DFT results

At the RPA@r2SCAN level, TaV₂N₃ (space group P4/mmm, no. 123) (remark: doubtful: it includes the strain energy of another functional's geometry) shows a formation energy of -0.52 eV/atom.

According to r2SCAN+rVV10, AuAs (space group P4/nmm, no. 129) (remark: doubtful) has a density of states within about 0.2 eV of the Fermi level of 0.261 states/eV per atom and a mean Fermi velocity of 7.524 10⁵ m/s.

At the DFT-PBEsol level, Ba₃La (space group P6̄m2, no. 187) (on the lattice of Ba3Sr) (remark: without LO-TO splitting) shows a highest zone-center phonon of 80 cm-1.

According to MS1, K₂AuH (space group R3̄m, no. 166) has a theoretical band gap of 2.59 eV.

At the MACE-MPA-0 (machine-learned potential) level, LuRhPt (space group Imma, no. 74) shows a shear modulus (Hill average) of 52.30 GPa, a Young's modulus (Hill average) of 141.6 GPa, a Poisson's ratio (Hill average) of 0.353, a longitudinal speed of sound in a polycrystal of 3.990 km/s, a transverse speed of sound in a polycrystal of 1.899 km/s and an elastic Debye temperature of 242.4 K.

At the mTASK level, Al₂SnSe (space group I4̄2d, no. 122) shows an electron effective mass of 0.35 m_e.

At the HISS level, AuAg₂In (space group F222, no. 22) (remark: doubtful: it relaxed to a cell whose proportions differ from the given one's by over 8%) shows a volume of 18.4 Å³/atom.

At the revTPSS level, MgSc₂Sn (space group P4/mmm, no. 123) shows a volume of 21.8 Å³/atom.

According to HSE03, YScZn₂Ga₂ (space group P3̄m1, no. 164) has a density of states within about 0.2 eV of the Fermi level of 0.383 states/eV per atom.

According to rVV10, Hf₂ZrSnSe₈ (space group P3m1, no. 156) (remark: without LO-TO splitting) has a highest zone-center phonon of 245 cm-1.

At the DFT (r2SCAN) level, CuAl2Se4 (space group I-42m) shows a formation energy of -0.75 eV/atom.

At the r2SCAN0 level, hexagonal LiZnSb (space group P63mc) shows a theoretical smallest direct gap of 1.892 eV.